Simulation summary

We ran DFT (r2SCAN) on a (101) film of SrRuGa (about 8 Å thick (on the ordered crystal's own axes), with Al for the outermost Ga) and found that its calculated Eg is 0.00 eV. We ran DFT (PBEsol) on the LuHOSe (0 1 0) surface (P21/m, monoclinic) (3.9 Å film) and found that its ionization energy is 4.97 eV. We ran hybrid DFT (HSE06) on a Sc-for-U substitution (site 1 of 4) in U4B3C5 (Pmm2, orthorhombic) (25% Sc) and found that its D(E) averaged from about 0.4 eV below to about 0.4 eV above EF is 0.434 states/eV per atom. We ran vdW-DF2 on MnAgIn2Se2S2 (Fmm2, orthorhombic) (remark: doubtful: it includes the strain energy of another functional's geometry) and found that its formation energy from the elements is -0.46 eV/atom. We ran DFT (PBEsol) on Pb8Cd2TeS3Se6 (Pm) and found that its atomic volume is 26.7 Å^3/atom. When the Sc2SbS (11-20) surface (R3m, rhombohedral) (9.3 Å film) is calculated with DFT (PBEsol), the D(E) averaged from about 0.2 eV below to about 0.2 eV above EF is 0.445 states/eV per atom. We ran WC on FrLi3S2 (P-3m1, trigonal) and found that its calculated Eg is 2.51 eV. When Hf2CN4 (P-3m1, trigonal) is calculated with DFT (PBEsol), the directionally averaged hole effective mass (harmonic mean) is 1.323 m_0, the arithmetic mean of the Voigt and Reuss shear moduli is 32.58 GPa, the VRH-averaged elastic modulus E is 92.08 GPa, the elastic stiffness constant C11 is 232.8 GPa and the elastic stiffness constant C12 is 163.7 GPa. When an In-for-Pt substitution in L1₁-ordered PtCu (1 in 16) is calculated with hybrid DFT (HSE06), the D(E) averaged from about 0.4 eV below to about 0.4 eV above EF is 0.352 states/eV per atom. When a neutral Sn vacancy defect (site 3 of 3) in Sn3Ge4 (P-1, triclinic) (28-atom cell) is calculated with DFT-LDA, the D(E) averaged from about 0.4 eV below to about 0.4 eV above EF is 0.258 states/eV per atom. When a (100)-oriented slab of Rb2CdF2Cl2 (about 9 Å thick (on the ordered crystal's own axes), with Zn for the outermost Cd) is calculated with DFT (r2SCAN), the ionization energy is 6.25 eV. When the TaPt5 (1 0 0) surface (C2/m, monoclinic) (12.6 Å film) is calculated with DFT (r2SCAN), the surface energy is 2.09 J m⁻². We ran DFT-LDA on a La-for-Mo substitution in A15 Mo3Sn (Pm-3n, cubic) (8.33% La) and found that its D(E) averaged from about 0.4 eV below to about 0.4 eV above EF is 0.602 states/eV per atom. We ran hybrid DFT (HSE06) on Ba2UNiO6 (Fm-3m, cubic) and found that its formation energy from the elements is -2.91 eV/atom. When the Pd3NiSb8 (0001) surface (R-3, rhombohedral) (3.7 Å film) is calculated with PBEsol+DMFT, the calculated Eg is 0.00 eV. When the ordered PdIn0.5Al0.5 (1 1 0) surface (P4/mmm, tetragonal) (4.3 Å film) is calculated with MVS (remark: doubtful), the WF is 4.59 eV. We ran HSE03 on a Zr-for-La substitution (next to 4 Ag, 6 La and 4 Zn) in La4AgZn3 (P4/mmm, tetragonal) (1 in 16) and found that its D(E) averaged from about 0.4 eV below to about 0.4 eV above EF is 0.857 states/eV per atom. When the (010) surface of Ti5In (Amm2) (5.9 Å film) is calculated with DFT (r2SCAN) (remark: doubtful: the cells may differ in a second way, such as a distortion that only some of them made, so their differences needn't come from the stated change), the nearest-neighbor distance averaged over all atoms is 2.639 Å, the z_max − z_min of the slab's atomic positions is 4.149 Å and the smallest interatomic separation is 2.562 Å. We ran DFT-LDA on a neutral Al vacancy (site 3 of 3) in In4Al3P5Sb2 (Cm) (42-atom cell, from the pure elements) (remark: doubtful: it includes the strain energy of another functional's geometry) and found that its formation energy E_f is 3.32 eV. We ran DFT (PBEsol) on a neutral Pd vacancy defect (12-fold site) in La2Pd5Si2 (P4/mmm, tetragonal) (36-atom cell) and found that its D(E) averaged from about 0.4 eV below to about 0.4 eV above EF is 0.474 states/eV per atom. When the La3Cu2Zn7 (1 0 0) surface (C2/m, monoclinic) (8.8 Å film) is calculated with DFT (PBEsol), the surface energy is 1.07 J m⁻². When a neutral Al vacancy (site 2 of 3) in Ti2Zn3Al3 (Pmmm) (32-atom cell) is calculated with AM05 (remark: doubtful: the average over energy may be far from the value at the Fermi level itself, and can even change the other way), the D(E) averaged from about 0.4 eV below to about 0.4 eV above EF is 0.453 states/eV per atom. When SbAsP6 (R3) is calculated with DFT (PBEsol) (remark: doubtful), the mean clamped-ion dielectric constant is 28.96 and the static refractive index n(0) averaged over directions is 5.381. When a Mg-for-In substitution (12-fold site) in LaFeIn5 (P4/mmm, tetragonal) (1 in 20) is calculated with r²SCAN+rVV10 (remark: not the ground state), the ΔE_sub is 0.25 eV.